Computed values

## Ca10(PO4)6Se (space group P-3)
r2SCAN results
wavenumber of the most intense infrared band: 1012 cm^-1
integrated intensity of the strongest infrared absorption band: 7364 km/mol
total infrared absorption intensity: 26091 km/mol
highest polar LO phonon frequency: 1140 cm^-1

## orthorhombic Ga2Se3 (space group Imm2)
r²SCAN+rVV10 and r²SCAN results
wavenumber of the most intense infrared band: 207 cm^-1
integrated intensity of the strongest infrared absorption band: 351 km/mol
total infrared absorption intensity: 1024 km/mol
highest polar LO phonon frequency: 306 cm^-1